Computed values

The H_{i}-Sc_{Hf} associate in ZrHfO4 (space group Pc) (defect with net charge -2 in the polar orthorhombic polymorph, (001) planes occupied alternately by hafnium and zirconium) was studied in r²SCAN (remark: such values missed their lab check, which had only other elements; the frozen core may make Hf's shifts 10 to 20% too large), where its initial-state Hf 4f BE shift vs. pristine bulk (one atom, 2.6 Å from defect center) equals -0.28 eV and its initial-state Hf 4f BE shift vs. pristine bulk (one atom, 3.8 Å from defect center) equals -0.20 eV. The Zr_{Hf}-Sr_{Hf} associate in monoclinic HfO2 (q = -2) was studied in r²SCAN (remark: such values missed their lab check, which had only other elements), where its initial-state Hf 4f BE shift vs. pristine bulk (one atom, 2.7 Å from defect center) equals -0.52 eV. Within r²SCAN, the Ti_{Hf}-F_{O} associate in hafnon (HfSiO4) (q = +1) (remark: such values missed their lab check, which had only other elements; the frozen core may make Hf's shifts 10 to 20% too large) is found to have an initial-state Hf 4f BE shift vs. pristine bulk (one atom, 2.9 Å from defect center) of 0.55 eV.